Simulation summary

When the conversion of the SiCl2OC(CH3)(CHC(CH3)(O)) adsorbate to acetylacetonate and SiCl2 adspecies at the Si-terminated (111) face of NiSi2 (acac: acetylacetonate) is calculated with harmonic transition-state theory on r²SCAN+rVV10//rev-vdW-DF2 (remark: the same calculation in rev-vdW-DF2 missed its lab check on barriers), the log10(kf/s⁻¹) at 200 °C is -4.3, the log10(kf/s⁻¹) at 300 °C is -1.0, the log10(kf/s⁻¹) at 400 °C is 1.3 and the log10 kb (s⁻¹ per site, unit coverages) at 300 °C is 6.5.
When La,Si-codoped m-ZrO2 (P21/c), 12.5% La and 6.25% Si per cation site, compensating V_O on 3.12% of O sites (cell and ions relaxed to zero stress, single Zr26La4Si2O62 SQS cell) is calculated with PBEsol, the average low-frequency dielectric constant at constant strain is 21.5, the lowest principal low-frequency permittivity at constant strain, electronic plus ionic is 19.2, the intermediate principal component of the static permittivity tensor (clamped) is 21.4 and the greatest principal value of the static relative permittivity tensor at zero strain change is 23.9.
When an O atom (bonded to 2 In, 1 Ga and 1 Zn; 2.84 Å from the defect) at an O vacancy (charge 0; the missing O was bonded to 2 Ga and 1 Zn; nearest metals Ga at 2.1 Å, Ga at 2.4 Å, Zn at 2.6 Å, In at 3.6 Å and In at 3.6 Å) in amorphous InGaZnO4 of low density (4.75 g/cm³) is calculated with r²SCAN (remark: not checked against measurements; a learned potential made the glass; with the core hole its sign may differ), the O 1s binding energy shift without final-state effects, relative to the O average in the defect-free film is 0.27 eV and the O 1s binding energy shift in the initial-state approximation, relative to the same atom without the defect is 0.09 eV.
We ran r²SCAN+rVV10//rev-vdW-DF2 on Mo(CH2CHCH2)(ad) + O(ad) → Mo(ad) + CH2CH(CH2)O(ad) on Mo(321) (remark: this method puts whole depositions too far uphill) and found that its reaction energy E_rxn, non-interacting separate adsorbates is 1.72 eV.
We ran r²SCAN-D4//ωB97X-D3(BJ) on the gas-phase dissociative ionization e⁻ + SnMe2(NH2)2 → SnMe2(NH2)⁺ + NH2 + 2 e⁻ (remark: not checked against measurements) and found that its thermodynamic threshold energy at 0 K is 9.23 eV.
We ran HSE06 + Boltzmann transport with a constant relaxation time on Ba2Cd3Bi4 (Cmce) (r2SCAN-relaxed structure, a < c < b) (remark: the same calculation in r2SCAN missed its lab check on Hall coefficients for a constant mean free path; without dispersion, so weakly bound layers or chains may lie too far apart; the mean Hall coefficient's sign depends on the scattering that is assumed; may not be converged; so anisotropic that a polycrystal's value can lie far from the mean) and found that its low-field Hall coefficient R0 for H ∥ a at T = 295 K is -26.5 ×10⁻¹⁰ m³/C, its weak-field ordinary Hall coefficient at 295 K with the magnetic field along the b axis is -2.13 ×10⁻¹⁰ m³/C, its low-field ordinary RH (295 K, H ∥ c) is -9.12 ×10⁻¹⁰ m³/C and its directional mean of the ordinary Hall coefficient for ωcτ ≪ 1 at 295 K (RH < 0 for electrons) is -12.6 ×10⁻¹⁰ m³/C.
We ran RPBE//rev-vdW-DF2 on the reaction Al(acac)(CH3)2* → Al(acac)(CH3)* + CH3* on Rh(211) (acac: acetylacetonate) (remark: an earlier saddle may be higher; the reactant is unbound in this method, so this means little) and found that its energy barrier for the surface reaction from the adsorbed initial state is 0.05 eV.
We ran LAK on r²SCAN geometries on a Ga atom (bonded to 5 O at 1.87 to 1.95 Å) in a-In-Ga-O (cation ratio In:Ga = 1:5) (quenched sample no. 2, free of defects) (remark: such values missed their lab check; a learned potential made the glass) and found that its ⁷¹Ga C_Q is 7.4 MHz.